Simulation summary

Task: estimate the HSE result for Ga4AlP3Sb2 (Imm2).
Answer: calculated band-gap energy 1.2 eV

Q: What does SCAN give for Lu₃O₄At (#123)?
A: The enthalpy of formation is -3.4 eV per atom.

Q: What does LAK give for CSe2 (P42/mnm)?
A: The calculated band-gap energy is 2.6 eV.

Q: What does rev-vdW-DF2 give for Nb5Te2 (I4/mmm) (-2% biaxial strain in the (001) plane)?
A: The DOS within ~0.2 eV of E_F is 0.866 states/eV per atom, the ΔE vs. the undeformed cell is 11.48 meV atom⁻¹ and the average in-plane stress (tensile positive) is -3.809 GPa.

Task: estimate the GGA-PBEsol result for BiCa₄Se₂Cl (#139).
Answer: bulk modulus B 42 GPa

Task: estimate the PET-MAD-S 1.6 (machine-learned potential) result for In₄CuIrBa₂ (#38).
Answer: polycrystalline shear modulus in the Voigt-Reuss-Hill approximation 23.37 GPa, Young's modulus (Voigt–Reuss–Hill average) 59.69 GPa, Hill-averaged Poisson ratio 0.277, polycrystalline longitudinal sound velocity 3.127 km/s, isotropic aggregate V_S 1.736 km/s and Debye temperature Θ_D from the average sound velocity 193.1 K

Task: estimate the r2SCAN+D3(BJ) result for Ga8N4As3Sb (P3m1).
Answer: DOS within ~0.4 eV of E_F 0.139 states/eV per atom

Task: estimate the GGA-PBEsol result for Al₇Ag₂Y₃ (#166).
Answer: DOS within ~0.4 eV of E_F 0.374 states/eV per atom

Q: What does MACE-MPA-0 (machine-learned potential) give for AlNi₄W (#216)?
A: The polycrystalline shear modulus in the Voigt-Reuss-Hill approximation is 79.74 GPa, the Young's modulus (Voigt–Reuss–Hill average) is 212.8 GPa, the elastic stiffness c11 is 290.7 GPa, the elastic stiffness c12 is 175.8 GPa, the elastic stiffness c44 is 99.34 GPa and the Hill-averaged Poisson ratio is 0.334.

Q: What does AM05 give for SnIn₂MgAs₄ (#1) (remark: doubtful: it includes the strain energy of another functional's geometry)?
A: The total energy with respect to the I4̄2m-ordered phase is 6.803 meV atom⁻¹.

Q: What does optB88-vdW give for TiZrSe₂Te₂ (#156) (at 3 GPa)?
A: The DOS within ~0.2 eV of E_F is 0.337 states/eV per atom.

Task: estimate the GGA-PBEsol result for Cu₃AgRu₂ (#38).
Answer: lowest optical-branch frequency at the BZ center (negative for an imaginary mode) 62.77 cm^-1